Calculated properties

PBEsol on rescaled r2SCAN geometries gives a freestanding 1.17-nm-thick (001)-oriented thin film of TaAs (I4$_1$md) (asymmetric slab of 8 atomic layers, Ta-terminated top surface, T = 300 K, transport along the lower-conductivity in-plane <100> direction) (remark: not checked against measurements; a lower magnetic state may have been missed) a ballistic conductance per width G/W at -0.2 eV relative to the Fermi level of 6.85 G₀/nm, a ballistic conductance per width G/W at -0.1 eV relative to the Fermi level of 6.19 G₀/nm, a ballistic conductance per width G/W at +0.1 eV relative to the Fermi level of 4.97 G₀/nm and a ballistic conductance per width G/W at +0.2 eV relative to the Fermi level of 4.41 G₀/nm.
RPBE on rescaled r2SCAN geometries gives a freestanding 0.68-nm-thick (110)-oriented thin film of Ir (Fm$\bar{3}$m) (5 atomic planes, ordered array of 9.5 O adatoms per nm² on the upper surface, at 300 K, current flow in the [1$\bar{1}$0] direction) (remark: not checked against measurements) a Sharvin conductance per unit width of 10.4 G₀/nm, a conductance per unit cross-section in the ballistic limit of 1.17 ×10¹⁵ S/m², a ballistic conductance per unit area normalised by its bulk value of 0.588 and a bulk-normalized conductivity (CRTA, same τ as bulk) of 0.350.
r²SCAN gives a freestanding 3.07-nm-thick (111)-oriented thin film of CoSi$_2$ (Fm$\bar{3}$m) (30 atomic layers thick, terminated on each side by Si 0.77 Å above the next Co plane before relaxation, ordered top-side N adsorption at 8.2×10¹⁴ atoms/cm², [10$\bar{1}$] transport at 300 K) (remark: not checked against measurements; the adsorbed layer is unstable against desorbing as molecules) a ballistic conductance per width G/W at -0.2 eV relative to the Fermi level of 30.5 G₀/nm, a ballistic conductance per width G/W at -0.1 eV relative to the Fermi level of 29.0 G₀/nm, a ballistic conductance per width G/W at +0.1 eV relative to the Fermi level of 26.3 G₀/nm and a ballistic conductance per width G/W at +0.2 eV relative to the Fermi level of 24.5 G₀/nm.
PBEsol on rescaled r2SCAN geometries predicts that a free-standing 1.17 nm thick (001) film of MoSi2 (I4/mmm) (9 atomic layers, both faces Si-terminated and cut 1.29 Å above the next Mo layer, with 9.7 H atoms/nm² adsorbed in an ordered layer on the top face, 300 K, current along [110]) (remark: not checked against measurements) has a Sharvin conductance per unit width of 6.00 G₀/nm, a conductance per unit cross-section in the ballistic limit of 0.398 ×10¹⁵ S/m², a ballistic conductance per unit area normalised by its bulk value of 3.27, a bulk-normalized conductivity (CRTA, same τ as bulk) of 2.04 and a ballistic conductance normalized to the clean-film value in the same crystallographic direction of 1.53.
r²SCAN predicts that a freestanding 3.94-nm-thick (100)-oriented thin film of Mo (Im$\bar{3}$m) (25-monolayer film, J ∥ [011], 300 K) (remark: not checked against measurements) has a ballistic conductance per width G/W at -0.2 eV relative to the Fermi level of 41.3 G₀/nm, a ballistic conductance per width G/W at -0.1 eV relative to the Fermi level of 42.3 G₀/nm, a ballistic conductance per width G/W at +0.1 eV relative to the Fermi level of 40.8 G₀/nm and a ballistic conductance per width G/W at +0.2 eV relative to the Fermi level of 43.1 G₀/nm.
RPBE on rescaled r2SCAN geometries gives a freestanding 0.71-nm-thick (111)-oriented thin film of Al$_3$Sc (Pm$\bar{3}$m) (3 atomic planes, ordered array of 3.5 N adatoms per nm² on the upper surface, at 300 K, current flow in the [1$\bar{2}$1] direction) (remark: not checked against measurements) a ballistic conductance per width G/W at -0.2 eV relative to the Fermi level of 4.14 G₀/nm, a ballistic conductance per width G/W at -0.1 eV relative to the Fermi level of 4.16 G₀/nm, a ballistic conductance per width G/W at +0.1 eV relative to the Fermi level of 3.45 G₀/nm and a ballistic conductance per width G/W at +0.2 eV relative to the Fermi level of 3.53 G₀/nm.
r²SCAN gives a freestanding 1.49-nm-thick (001)-oriented thin film of TiSi$_2$ (Fddd) ([1$\bar{1}$0] transport at 300 K, thickness of 7 atomic layers, lattice parameters ordered a < b < c) (remark: not checked against measurements) a ballistic conductance per width G/W at -0.2 eV relative to the Fermi level of 8.58 G₀/nm, a ballistic conductance per width G/W at -0.1 eV relative to the Fermi level of 7.18 G₀/nm, a ballistic conductance per width G/W at +0.1 eV relative to the Fermi level of 7.55 G₀/nm and a ballistic conductance per width G/W at +0.2 eV relative to the Fermi level of 9.99 G₀/nm.
RPBE on rescaled r2SCAN geometries predicts that a free-standing 0.67 nm thick (110) film of Rh (Fm-3m) (5 atomic layers, 300 K, current along [1-10]) (remark: not checked against measurements; functionals differ widely on its moments) has a ballistic conductance per width G/W at -0.2 eV relative to the Fermi level of 14.2 G₀/nm, a ballistic conductance per width G/W at -0.1 eV relative to the Fermi level of 14.6 G₀/nm, a ballistic conductance per width G/W at +0.1 eV relative to the Fermi level of 15.2 G₀/nm and a ballistic conductance per width G/W at +0.2 eV relative to the Fermi level of 15.7 G₀/nm.
PBEsol on rescaled r2SCAN geometries gives a free-standing 1.84 nm thick (111) film of Al (Fm-3m) (8 atomic layers, 300 K, current along [10-1]) (remark: not checked against measurements) a ballistic conductance per width G/W at -0.2 eV relative to the Fermi level of 28.6 G₀/nm, a ballistic conductance per width G/W at -0.1 eV relative to the Fermi level of 29.2 G₀/nm, a ballistic conductance per width G/W at +0.1 eV relative to the Fermi level of 28.7 G₀/nm and a ballistic conductance per width G/W at +0.2 eV relative to the Fermi level of 28.6 G₀/nm.
RPBE on rescaled PBEsol geometries gives a freestanding 0.79-nm-thick (0001)-oriented thin film of Co (P6$_3$/mmc) (4-monolayer film, J ∥ [1$\bar{1}$00], 300 K) (remark: not checked against measurements; a lower magnetic state may have been missed) a Sharvin conductance per unit width of 11.2 G₀/nm, a conductance per unit cross-section in the ballistic limit of 1.07 ×10¹⁵ S/m², a ballistic conductance per unit area normalised by its bulk value of 1.03, a bulk-normalized conductivity (CRTA, same τ as bulk) of 1.27 and a majority-spin fraction of the ballistic conductance of 47 %.
RPBE on rescaled r2SCAN geometries predicts that a freestanding 1.07-nm-thick (0001)-oriented thin film of Ru (P6$_3$/mmc) (5 atomic planes, ordered array of 7.9 H adatoms per nm² on the upper surface, at 300 K, current flow in the [1$\bar{1}$00] direction) (remark: not checked against measurements) has a Sharvin conductance per unit width of 22.1 G₀/nm, a conductance per unit cross-section in the ballistic limit of 1.59 ×10¹⁵ S/m², a ballistic conductance per unit area normalised by its bulk value of 1.15, a bulk-normalized conductivity (CRTA, same τ as bulk) of 0.843 and a ballistic conductance normalized to the clean-film value in the same crystallographic direction of 0.927.
PBEsol on rescaled r2SCAN geometries gives a freestanding 0.42-nm-thick (110)-oriented thin film of TiAl (P4/mmm) (indices of the four-atom cell, 3 atomic layers, both faces Al-terminated, 300 K, current along [001]) (remark: not checked against measurements) a ballistic conductance per width G/W at -0.2 eV relative to the Fermi level of 4.77 G₀/nm, a ballistic conductance per width G/W at -0.1 eV relative to the Fermi level of 3.91 G₀/nm, a ballistic conductance per width G/W at +0.1 eV relative to the Fermi level of 3.63 G₀/nm and a ballistic conductance per width G/W at +0.2 eV relative to the Fermi level of 3.61 G₀/nm.
PBEsol + non-self-consistent spin-orbit coupling on rescaled r2SCAN geometries gives a freestanding 1.12-nm-thick (10$\bar{1}$0)-oriented thin film of MoP (P$\bar{6}$m2) (8 atomic planes, asymmetric terminations, P-terminated upper surface with an ordered array of 9.7 Cl adatoms per nm², 300 K, current parallel to [1$\bar{2}$10]) (remark: not checked against measurements; the adsorbed atoms are so close that they probably repel and overlap) a Sharvin conductance per unit width of 7.62 G₀/nm, a conductance per unit cross-section in the ballistic limit of 0.530 ×10¹⁵ S/m², a ballistic conductance per unit area normalised by its bulk value of 0.845, a bulk-normalized conductivity (CRTA, same τ as bulk) of 0.578 and a ballistic conductance normalized to the clean-film value in the same crystallographic direction of 0.949.
PBEsol on rescaled r2SCAN geometries gives a freestanding 3.04-nm-thick (100)-oriented thin film of Cu (Fm$\bar{3}$m) (17-monolayer film, J ∥ [011], 300 K) (remark: not checked against measurements) a Sharvin conductance per unit width of 46.2 G₀/nm, a conductance per unit cross-section in the ballistic limit of 1.18 ×10¹⁵ S/m², a ballistic conductance per unit area normalised by its bulk value of 0.999 and a bulk-normalized conductivity (CRTA, same τ as bulk) of 0.951.
r2SCAN on rescaled PBEsol geometries predicts that a freestanding 0.8-nm-thick (110)-oriented thin film of CoAl (Pm$\bar{3}$m) (4 atomic planes, ordered array of 8.9 Cl adatoms per nm² on the upper surface, at 300 K, current flow in the [1$\bar{1}$0] direction) (remark: not checked against measurements; the adsorbed atoms are so close that they probably repel and overlap) has a Sharvin conductance per unit width of 4.23 G₀/nm, a conductance per unit cross-section in the ballistic limit of 0.411 ×10¹⁵ S/m², a ballistic conductance per unit area normalised by its bulk value of 1.08, a bulk-normalized conductivity (CRTA, same τ as bulk) of 0.423 and a ballistic conductance normalized to the clean-film value in the same crystallographic direction of 0.693.
RPBE on rescaled r2SCAN geometries predicts that a free-standing 0.75 nm thick (100) film of RuAl (Pm-3m) (5 atomic layers, both faces Al-terminated, with 5.6 F atoms/nm² adsorbed in an ordered layer on the top face, 300 K, current along [011]) (remark: not checked against measurements) has a ballistic conductance per width G/W at -0.2 eV relative to the Fermi level of 8.18 G₀/nm, a ballistic conductance per width G/W at -0.1 eV relative to the Fermi level of 7.33 G₀/nm, a ballistic conductance per width G/W at +0.1 eV relative to the Fermi level of 5.18 G₀/nm and a ballistic conductance per width G/W at +0.2 eV relative to the Fermi level of 5.13 G₀/nm.
r²SCAN gives a freestanding 0.63-nm-thick (110)-oriented thin film of RhAl (Pm$\bar{3}$m) (3-monolayer film, J ∥ [1$\bar{1}$0], 300 K) (remark: not checked against measurements) a Sharvin conductance per unit width of 5.29 G₀/nm, a conductance per unit cross-section in the ballistic limit of 0.649 ×10¹⁵ S/m², a ballistic conductance per unit area normalised by its bulk value of 1.58 and a bulk-normalized conductivity (CRTA, same τ as bulk) of 1.18.
PBEsol + non-self-consistent spin-orbit coupling on rescaled r2SCAN geometries predicts that a freestanding 1.11-nm-thick (100)-oriented thin film of W (Im$\bar{3}$m) (7-monolayer film, J ∥ [011], 300 K) (remark: not checked against measurements; the relaxation wasn't fully converged; functionals differ widely on its moments) has a Sharvin conductance per unit width of 9.31 G₀/nm, a conductance per unit cross-section in the ballistic limit of 0.653 ×10¹⁵ S/m², a ballistic conductance per unit area normalised by its bulk value of 0.792 and a bulk-normalized conductivity (CRTA, same τ as bulk) of 0.341.
PBEsol + non-self-consistent spin-orbit coupling on rescaled r2SCAN geometries gives a freestanding 1.78-nm-thick (101)-oriented thin film of WSi$_2$ (I4/mmm) (18-atomic-layer slab, both surfaces Si-terminated, unrelaxed spacing of 0.99 Å to the subsurface W layer, T = 300 K, transport along [010]) (remark: not checked against measurements) a Sharvin conductance per unit width of 8.86 G₀/nm, a conductance per unit cross-section in the ballistic limit of 0.386 ×10¹⁵ S/m², a ballistic conductance per unit area normalised by its bulk value of 2.94 and a bulk-normalized conductivity (CRTA, same τ as bulk) of 1.62.
PBEsol + non-self-consistent spin-orbit coupling on rescaled r2SCAN geometries predicts that a freestanding 2.98-nm-thick (100)-oriented thin film of Ta (Im$\bar{3}$m) (18-monolayer film, J ∥ [011], 300 K) (remark: not checked against measurements) has a Sharvin conductance per unit width of 49.9 G₀/nm, a conductance per unit cross-section in the ballistic limit of 1.31 ×10¹⁵ S/m², a ballistic conductance per unit area normalised by its bulk value of 0.725 and a bulk-normalized conductivity (CRTA, same τ as bulk) of 0.633.
r²SCAN gives a freestanding 1.71-nm-thick (100)-oriented thin film of PtAl (P2$_1$3) (slab of 14 atomic layers ending in Al/Pt on each side, both truncated 0.92 Å above the next Al/Pt plane, 300 K, current flow along the in-plane <100> axis of higher conductance) (remark: not checked against measurements) a Sharvin conductance per unit width of 5.31 G₀/nm, a conductance per unit cross-section in the ballistic limit of 0.241 ×10¹⁵ S/m², a ballistic conductance per unit area normalised by its bulk value of 1.19 and a bulk-normalized conductivity (CRTA, same τ as bulk) of 1.21.
RPBE on rescaled r2SCAN geometries gives a free-standing 0.95 nm thick (111) film of Au (Fm-3m) (4 atomic layers, 300 K, current along [1-21]) (remark: not checked against measurements) a Sharvin conductance per unit width of 10.6 G₀/nm, a conductance per unit cross-section in the ballistic limit of 0.850 ×10¹⁵ S/m², a ballistic conductance per unit area normalised by its bulk value of 1.02 and a bulk-normalized conductivity (CRTA, same τ as bulk) of 1.03.
PBEsol on rescaled r2SCAN geometries predicts that a free-standing 1.91 nm thick (110) film of IrAl (Pm-3m) (9 atomic layers, 300 K, current along [1-10]) (remark: not checked against measurements) has a Sharvin conductance per unit width of 6.84 G₀/nm, a conductance per unit cross-section in the ballistic limit of 0.279 ×10¹⁵ S/m², a ballistic conductance per unit area normalised by its bulk value of 0.868 and a bulk-normalized conductivity (CRTA, same τ as bulk) of 0.765.
r²SCAN predicts that a freestanding 0.59-nm-thick (001)-oriented thin film of NbAs (I4$_1$md) (4 atomic planes, different top and bottom terminations (top: Nb), ordered array of 8.3 F adatoms per nm² on the upper surface, at 300 K, current flow in the poorer-conducting in-plane ⟨100⟩ direction) (remark: not checked against measurements; magnetic here, unlike the bulk, perhaps spuriously; functionals differ widely on its moments) has a Sharvin conductance per unit width of 1.81 G₀/nm, a conductance per unit cross-section in the ballistic limit of 0.238 ×10¹⁵ S/m², a ballistic conductance per unit area normalised by its bulk value of 4.72, a bulk-normalized conductivity (CRTA, same τ as bulk) of 2.84, a majority-spin fraction of the ballistic conductance of 32 % and a ballistic conductance normalized to the clean-film value in the same crystallographic direction of 0.662.
PBEsol + non-self-consistent spin-orbit coupling on rescaled r2SCAN geometries predicts that a free-standing 1.19 nm thick (111) film of Ag (Fm-3m) (5 atomic layers, 300 K, current along [10-1]) (remark: not checked against measurements) has a Sharvin conductance per unit width of 14.0 G₀/nm, a conductance per unit cross-section in the ballistic limit of 0.926 ×10¹⁵ S/m², a ballistic conductance per unit area normalised by its bulk value of 1.00 and a bulk-normalized conductivity (CRTA, same τ as bulk) of 0.954.
PBEsol on rescaled r2SCAN geometries gives a free-standing 0.18 nm thick (010) film of TiSi (Pnma) (1 atomic layer, 300 K, current along [100]) (remark: not checked against measurements; partly reconstructed from the ideal cut; functionals differ widely on its moments; gapped, so only thermal carriers conduct and the value is very unsure) a Sharvin conductance per unit width of 0.0341 G₀/nm, a conductance per unit cross-section in the ballistic limit of 0.0146 ×10¹⁵ S/m², a ballistic conductance per unit area normalised by its bulk value of 0.0577 and a bulk-normalized conductivity (CRTA, same τ as bulk) of 0.0233.
PBEsol on rescaled r2SCAN geometries gives a freestanding 1.7-nm-thick (100)-oriented thin film of CuAl$_2$ (I4/mcm) (17-layer slab, Al-terminated on both sides, outermost Al–Al interlayer spacing 1.09 Å before relaxation, transport along [001] at 300 K) (remark: not checked against measurements) a Sharvin conductance per unit width of 20.2 G₀/nm, a conductance per unit cross-section in the ballistic limit of 0.919 ×10¹⁵ S/m², a ballistic conductance per unit area normalised by its bulk value of 0.804 and a bulk-normalized conductivity (CRTA, same τ as bulk) of 0.663.